{"compound": "quartz (SiO2)", "space_group": "P3221", "system": "Cu_Si defect, charge -1, spin 1, about C2 symmetry, nucleus: O with 1 Si at 1.58 Å and 1 Cu at 1.81 Å, 1.81 Å from the atom with the most spin, mean of 2 alike", "method": "DD-PBE0 on HSE06 geometries", "isotropic ¹⁷O hyperfine coupling a [MHz]": -18.6, "axial ¹⁷O hyperfine coupling b (A∥ = a + 2b) [MHz]": -9.19, "quadrupole coupling eQVzz/h of ¹⁷O [MHz]": -3.91, "net spin on the atom (in its Voronoi cell) [electrons]": 0.130}